Calculated properties

Mg2Cd3S5 (Imm2), (010) surface, 10.2 Å film by LDA (remark: doubtful: it includes the strain energy of another functional's geometry) → specific surface energy 0.72 J m⁻²
Ag2Cu7 (I4/mmm), (001) surface, 15.2 Å film by r²SCAN → specific surface energy 0.98 J m⁻²
silver gallium oxide (Pna21), (100) surface plane, 10.9 Å film by LDA (remark: doubtful: it includes the strain energy of another functional's geometry) → specific surface energy 1.13 J m⁻²
CaNi2Ga2 intermetallic (P4/nmm), (100) surface plane, 8.2 Å film by GGA-PBEsol → specific surface energy 1.28 J m⁻²
Ni6In2N (nickel indium nitride) (Fm-3m), (111) surface plane, 13.0 Å film by SevenNet-0 (machine-learned potential) → specific surface energy 0.81 J m⁻²
ScAlGe (scandium aluminum germanide) (C2/m), (100) surface plane, 8.2 Å film by HSE (remark: doubtful: it includes the strain energy of another functional's geometry) → specific surface energy 0.98 J m⁻²
SrSnS2 (strontium tin sulfide) (Pmn21), (010) surface plane, 11.8 Å film by GGA-PBEsol → specific surface energy 0.38 J m⁻²
Hf4VC5 (hafnium vanadium carbide) (I4/mmm), (001) surface plane, 11.2 Å film by r²SCAN → specific surface energy 1.79 J m⁻²